hexagonal WC (space group P-6m2), +1.5% uniaxial strain along [11-20]
functional: HSE
density of states within about 0.2 eV of the Fermi level: 0.092 states/eV per atom
energy relative to the unstrained cell: 5.046 meV/atom
uniaxial stress, positive in tension: 10.24 GPa

pyrochlore Bi2Sn2O7, +1% biaxial strain in the (110) plane
functional: GGA-PBEsol
remark: doubtful
hole mass (harmonic mean over directions): 3.176 m_e

HfTaV2Ge2 (space group P4mm)
functional: DFT-LDA
density of states within about 0.2 eV of the Fermi level: 0.395 states/eV per atom

AuIn2SnBi (space group P3m1), +1.5% biaxial strain in the (0001) plane
functional: r²SCAN
volume: 27.7 Å³/atom

Ti2Si5C7 (space group R3m), -0.75% biaxial strain in the (0001) plane
functional: HSE
calculated band gap: 1.66 eV

PdAl2 (space group Fm-3m)
functional: GGA-PBEsol
bulk modulus: 119 GPa

FeNb2S6 (space group Cm), Cm order with 56% unlike pairs
functional: mTASK
net magnetic moment: 0.01 μB/atom

V2Hf2S5Se3 (space group Pm)
functional: DFT-LDA
net magnetic moment: 0.17 μB/atom

In4GaP5 (space group I-4)
functional: GGA-PBEsol
formation energy: -0.24 eV/atom

Cu3IrCd8 (space group Pm-3m)
functional: BEEF-vdW
Poisson's ratio (Hill average): 0.445
longitudinal speed of sound in a polycrystal: 2.684 km/s
transverse speed of sound in a polycrystal: 0.847 km/s
elastic Debye temperature: 102.0 K

Cu2CrSiSe4 (space group Pmn21)
functional: HSE
net magnetic moment: 0.50 μB/atom

PbSiCl6 (space group Fm-3m)
functional: GLLB-SC
mean electron effective mass: 0.38 m_e

Cu4Se3 (space group I41/amd)
functional: r²SCAN
formation energy: -0.01 eV/atom

RbSrSb (space group P63/mmc), on the lattice of KSrSb
functional: HSE
calculated smallest direct gap: 1.308 eV

Nb6FeBi2 (space group P-62m), -3% biaxial strain in the (11-20) plane
functional: GGA-PBEsol
density of states within about 0.2 eV of the Fermi level: 0.779 states/eV per atom
energy relative to the unstrained cell: 20.94 meV/atom
mean in-plane stress, positive in tension: -6.196 GPa

SrPtAl2 (space group P21/m)
functional: OFR2
remark: doubtful: it includes the strain energy of another functional's geometry
formation energy: -0.84 eV/atom